We ran transition-state theory on r2SCAN+rVV10 on the reaction Ru(C6H6)(chd) → Ru(chd)* + C6H6* (Ru(C6H6)(chd) = (benzene)(1,3-cyclohexadiene)ruthenium) at a full inhibitor layer of acetylacetone (enol) (bound by Hacac → C5H7O2* + ½ H2; 3.4 per nm²), less one molecule per cell, on bare TiN(100) slab (lateral cell area 1.78 nm², under 10 Pa of gas) (remark: not checked against measurements; from a constrained structure, not a true saddle; with estimated vibrations) and found that its log k<sub>b</sub> (base 10, backward reaction, s⁻¹) at 250 °C is 6.5.

We ran HSE06 on r2SCAN geometries on an O atom (bonded to 1 In and 3 Zn; 3.03 Å from the defect) at interstitial H (charge -1; as a hydroxyl; nearest metals Zn at 2.4 Å, Zn at 2.5 Å, Zn at 2.6 Å, Zn at 2.6 Å and Zn at 2.7 Å) in amorphous oxide of In and Zn in the atomic ratio 1:3 (remark: such values missed their lab check; a learned potential made the glass; it may ionize in a larger cell; metals trap two of the electrons, and in HSE06 such forms are almost never as stable as charge +1; the sign means little, as η is near 1) and found that its ¹⁷O NMR quadrupolar coupling parameter C_Q is -1.91 MHz.

We ran ωB97M-V//ωB97X-D3(BJ) on gaseous CCl2Br2 (name: dibromodichloromethane) (remark: the ion is at best metastable) and found that its cation energy change on optimisation from the neutral molecule's geometry (cation isomerises) is -0.45 eV.

We ran PBEsol on polar Pca2₁ HfO<sub>2</sub> containing Ca on 3.12% of cation sites together with compensating O-site vacancies on 1.56% of O sites (zero external stress, one Hf<sub>31</sub>CaO<sub>63</sub> SQS supercell, one domain, index 1 for the long axis and 3 for the polar axis, pointing along P relative to fluorite) (remark: not checked against measurements) and found that its 33 component of the piezoelectric stress tensor e is -1.22 C/m2, its 31 component of the piezoelectric stress tensor e is -1.33 C/m2, its 32 component of the piezoelectric stress tensor e is -1.38 C/m2, its 15 component of the piezoelectric stress tensor e is -0.20 C/m2 and its 24 component of the piezoelectric stress tensor e is 0.62 C/m2.

When the gas-phase reaction PCl2Br → PCl2 + Br is calculated with CCSD(T)//PBE0-D3(BJ), the bond-breaking enthalpy at 298 K is 250.2 kJ/mol.

We ran a collision-limit estimate on ωB97M(2)//PBE0-D3(BJ) on the gas-phase reaction PbI4 → PbI3 + I (remark: not checked against measurements) and found that its upper bound on log10(k∞/s⁻¹) at 200 °C is 0.4, its upper bound on log10(k∞/s⁻¹) at 300 °C is 3.5 and its upper bound on log10(k∞/s⁻¹) at 400 °C is 5.6.

When an O atom (neighbours Ga at 1.87 Å (which has 5 O), In at 2.09 Å (4 O), In at 2.19 Å (5 O); 1.52 Å from the defect) at an O vacancy (charge +2; the missing O was bonded to 2 In, 1 Ga and 1 Zn; nearest metals In at 2.1 Å, Zn at 2.4 Å, Ga at 2.4 Å, In at 2.7 Å and In at 3.5 Å) in a-InGaZnO (In:Ga:Zn = 2:1:1) is calculated with LAK with a full core hole on r2SCAN geometries (remark: such values missed their lab check; a learned potential made the glass; the structure isn't a minimum in HSE06), the E<sub>onset</sub>(with defect) − E<sub>onset</sub>(without defect) for the same atom's O K-edge absorption is -0.16 eV and the O K-edge XANES centroid shift (same atom, with defect minus without) is -0.17 eV.

We ran PBEsol + defect scattering theory on Cr substituting for Si (CrSi) in orthorhombic TiSi<sub>2</sub> (titanium disilicide) (Fddd) (cell axes in order of increasing length a, b, c) (remark: not checked against measurements; it's magnetic in only some functionals) and found that its direction-averaged residual resistivity per atomic percent in the dilute limit is 31.7 μΩ cm per at.%.